{"compound": "niobium mononitride", "space_group": "#187", "system": "Pt_i diffusion", "method": "DFT (r2SCAN)", "net atomic charge of Pt from Bader analysis, lowest-energy state [e]": -0.91, "magnetic moment of the platinum atom in the minimum-energy configuration [μ_B]": 0, "relaxation volume in the lowest-energy state [Å³]": 27.0, "shortest Pt-N distance in the lowest-energy state [Å]": 2.04, "shortest Pt-Nb distance in the lowest-energy state [Å]": 2.42}
{"compound": "bare RuAl(110)", "system": "Pt atom (bonded to 4 C, and to 2 Ru and Al of the surface) of intact adsorbed Pt(MeCp)Me3, coverage 1.00 per nm²", "method": "r2SCAN on r2SCAN+rVV10 geometries", "remark": "partly dissociated, with a bond stretched by over 18%; at best metastable, as a reacted form is lower", "Bader charge on Pt in the ground state [e]": 0.11, "q_Bader(Pt) with the core hole (hole charge included) [e]": 0.12, "adsorbate Bader electron gain in the core-hole state (overstates charge transfer)": 0.82}